[DFT-PBEsol] L12 Cu3Zn: DOS near E_F (about ±0.4 eV) = 0.286 states/eV per atom
[DFT (LDA)] Ti3InS6 (space group R-3), neutral In vacancy, 40-atom cell: DOS near E_F (about ±0.4 eV) = 0.394 states/eV per atom